high-pressure clinoenstatite (MgSiO3)
functional: HSE06
calculated E_gap: 6.64 eV
lab value: MgSiO3 (enstatite, Pbca): band gap 8.8 eV (300 K, normal-incidence specular reflectance)

ZrSn2S6 (P-31c)
functional: LDA
remark: doubtful: it includes the strain energy of another functional's geometry
E_f: -0.82 eV per atom

CeIrAl4Ga2 (P4/mmm), [110]–[001] shear strain: +2.25%
functional: HSE06
calculated E_gap: 0.00 eV

GaB3NPAs2 (Cm)
functional: LAK
CBM effective mass: 0.44 m_0

Hf2CAs (P6_3/mmc), +2% biaxial strain parallel to (0001)
functional: r2SCAN
lattice strain Δd/d_0 of the (0001) planes: -1.284 %

FeRh2Al3 (P4/mmm)
functional: HSE06
density of states within about 0.2 eV of the Fermi energy: 0.199 states/eV per atom
Hill shear modulus: 136.0 GPa
E_Hill: 336.0 GPa
elastic stiffness coefficient c11: 393.3 GPa
elastic stiffness coefficient c12: 117.3 GPa
elastic stiffness coefficient c13: 121.1 GPa

Sn2GeSi (P-6m2)
functional: HSE06
calculated lowest direct band-gap energy E_dir: 0.426 eV

Pb2MnWO6 (C2/m), spins parallel
functional: PBEsol
largest local magnetic moment (spin contribution): 4.338 μB

HfTiO4 (P-4m2), lattice parameters set to HfSnO4 values
functional: LDA
calculated lowest direct band-gap energy E_dir: 2.327 eV

DyIrInGa4 (P4/mmm)
functional: SevenNet-l3i5 (machine-learned potential)
Hill shear modulus: 26.15 GPa
E_Hill: 71.93 GPa
elastic stiffness coefficient c11: 145.8 GPa
elastic stiffness coefficient c12: 57.84 GPa
elastic stiffness coefficient c13: 80.34 GPa
elastic stiffness coefficient c33: 138.7 GPa

Cu2GeS2Te (Imm2)
functional: SG4
Hill shear modulus: 30.09 GPa
E_Hill: 79.69 GPa
VRH Poisson's ratio: 0.324
longitudinal wave speed c_L in a polycrystal: 4.651 km s⁻¹
isotropic aggregate V_S: 2.373 km s⁻¹
Debye temperature Θ_D from the average sound velocity: 290.3 K

Sc4Mn2Fe2Si3Ge (Pm), +3% biaxial strain in (010), no Poisson relaxation
functional: HSE12
net spin moment: 1.12 μ_B/atom

Ca2RuAgO6 (R3)
functional: HSE06
largest local magnetic moment (spin contribution): 1.314 μB

TiVNb2S8 (P-3m1)
functional: rVV10
E_f: -1.17 eV per atom

RbPbRhF6 (F-43m), under an applied pressure of 2 GPa
functional: r2SCAN
remark: doubtful
directional harmonic mean hole mass ⟨1/m_h*⟩⁻¹: 5.239 m_0

ReNiSn (P4/nmm)
functional: r2SCAN
atomic volume: 16.6 Å³/atom